First-principles data

* initially clean Mo(110) surface with Br at a coverage of 7.2 × 10¹⁴ cm⁻², recoil ejection of Br from the surface, one trajectory with 3.983 eV imparted along the outward normal to the topmost atom, Br, held to the surface by 3 Br-Mo bonds, 0.84 nm² surface cell at 0 K: r2SCAN molecular dynamics (remark: the fragment may still share charge with the slab where its flight was stopped) max. Br restoring force 1.70 eV/Å, upward shift of the bromine atom where the force is largest 0.60 Å, outgoing angle θ_out measured from the normal as the Br gets clear of the surface 12 degrees, tangential kinetic energy of the bromine atom as it breaks free of the surface 0.03 eV, slab kinetic energy as the Br atom clears the surface 0.27 eV, largest slab-atom displacement at the moment the ejected Br comes clear 0.31 Å